DFT results

r²SCAN run on 2H-BaNiO3 (P63/mmc, No. 194) finished: min. optical phonon freq. at Γ (imag. as negative) = 31.79 1/cm
SevenNet-0 (machine-learned potential) run on InSnF5 (Immm, No. 71), under biaxial strain of +0.75% in the (001) plane finished: strain energy per atom = 0.837 meV atom⁻¹, mean in-plane stress (negative in compression) = 0.841 GPa